First-principles data

r²SCAN+rVV10 predicts that C13H9CoNO5 (Imma, orthorhombic) has a mean atomic volume of 10.7 A^3/atom.
DFT (r2SCAN) gives intermetallic Ca4Zn2Ga (R-3m, rhombohedral) a resistivity–mean free path product along the worst axis of 25.6 ×10⁻¹⁶ Ω m².
DFT (r2SCAN) predicts that intermetallic Ti5InBi2 (I4/mcm, tetragonal) has a bulk modulus B0 of 111 GPa.
DFT (r2SCAN) predicts that Ba2CoNi4Ge4 (barium cobalt nickel germanide) (C2/m, monoclinic) has a Ge 4s electron count per atom (filled states) of 1.6, a centre of gravity of the occupied Ge 4s states with respect to the Fermi energy of -8.91 eV, a Ge 4p electron count per atom (filled states) of 3.4 and a centre of gravity of the occupied Ge 4p states with respect to the Fermi energy of -3.07 eV.
r²SCAN+rVV10 gives Ca4BiSbN (I4mm) a R at λ = 450 nm of 26 %, a R at λ = 550 nm of 17 %, a R at λ = 633 nm of 11 % and a R at λ = 650 nm of 9 %.
DFT (r2SCAN) gives Ba2Pd3P (barium palladium phosphide) (Pmm2, orthorhombic) a resistivity–mean free path product along the worst axis of 100 ×10⁻¹⁶ Ω m².
DFT (r2SCAN) gives barium metatantalate (C2/m, monoclinic) a Ta quadrupolar coupling constant CQ (absolute value) of 1053 MHz and a Ta NQR frequency ν_NQR (highest line) of 205 MHz.
DFT (r2SCAN) predicts that intermetallic LaZn4Ga2 (Cmmm, orthorhombic) has a La 5d electron count per atom (filled states) of 2.5, a centre of gravity of the occupied La 5d states with respect to the Fermi energy of -2.44 eV, a La 4f electron count per atom (filled states) of 0.2, a centre of gravity of the occupied La 4f states with respect to the Fermi energy of -1.54 eV, a Zn 3d electron count per atom (filled states) of 10 and a centre of gravity of the occupied Zn 3d states with respect to the Fermi energy of -7.81 eV.
DFT (r2SCAN) gives antiperovskite Mn3SnN a Mn 3d contribution to N(EF) in states per eV per Mn atom of 0.35, a Sn 5s contribution to N(EF) in states per eV per Sn atom of 0.032, a Sn 5p contribution to N(EF) in states per eV per Sn atom of 0.31 and a N 2p contribution to N(EF) in states per eV per N atom of 0.071.
DFT (r2SCAN) gives Ca4SnS5 (calcium tin sulfide) (I4/mmm, tetragonal) a Sn 5s electron count per atom (filled states) of 1.9, a VBM-referenced center of mass of the occupied Sn 5s partial DOS of -6.16 eV, a Sn 5p electron count per atom (filled states) of 1.7, a S 3p electron count per atom (filled states) of 5.3 and a VBM-referenced center of mass of the occupied S 3p partial DOS of -3.60 eV.
DFT (r2SCAN) predicts that Ti7NiC5 (Cmcm) has an unscreened intraband plasma energy of 2.68 eV, a minimum unscreened ħω_p over polarizations of 1.35 eV, a lowest plasmon frequency of 11.83 eV, a solar absorptance of an opaque sample of 47 %, a daylight transmittance of a 10 nm film of 25 % and a width of the hyperbolic region of 0.00 eV.
DFT (r2SCAN) predicts that Hf4NiC2 (hafnium nickel carbide) (Cmcm, orthorhombic) has a Hf–C nearest-neighbor distance of 2.26 angstrom and a Hf–Ni nearest-neighbor distance of 2.52 angstrom.
DFT (r2SCAN) predicts that MnAu8Al2 (P-1) has a shear modulus of 25.7 GPa, a Young modulus of 72.2 GPa, a Poisson coefficient of 0.41, a crystallographic density Dx of 14.7 g cm⁻³, a bulk modulus under hydrostatic loading of 124 GPa and a universal anisotropy index (5G_V/GR + KV/KR − 6) of 1.7.
DFT (r2SCAN) predicts that intermetallic Ni5RhPt6 (Immm, orthorhombic) has an average Ni Bader charge of 0.44 e, an average Rh Bader charge of 0.14 e and an average Pt Bader charge of -0.39 e.
r²SCAN+rVV10 gives C9H16O5S (P2_1, monoclinic) an n-type DOS effective mass of 1.9 m0, an effective density of states for electrons at T = 300 K of 6.4e+19 per cm³, an E_CB2 − E_CB1 of 0.17 eV, a hole eff. mass of 39 m0, a valence-band density-of-states effective mass of 13 m0 and a VB effective density of states at 300 K of 1.2e+21 per cm³.
r²SCAN+rVV10 predicts that intermetallic Ca2Pd2Bi3 (C2/m, monoclinic) has a resistivity–mean free path product along the worst axis of 26.9 ×10⁻¹⁶ Ω m².